DFT results

Compound, Symmetry, Theory, Remark, Energy of mixing from SnSi3Ge4 and SnSi3C4 in the Cm structure [meV/atom]
SnSi3GeC3, "Cm, #8", GGA-PBE, doubtful: it includes the strain energy of another functional's geometry, -173.1